Task: estimate the PBEsol+D3 result for ordered HgTl$_2$Se$_{0.5}$Te$_{0.5}$ in P2/m (remark: doubtful: it includes the strain energy of another functional's geometry).
Answer: E$_{form}$ -0.17 eV/atom

Q: What does hybrid DFT (HSE06) give for ordered Ti$_{1.5}$Zr$_{0.5}$BiP in P$\bar{3}$m1 (P3m1 order with 4% unlike pairs) (remark: doubtful: it includes the strain energy of another functional's geometry)?
A: The E$_{form}$ is -0.92 eV/atom.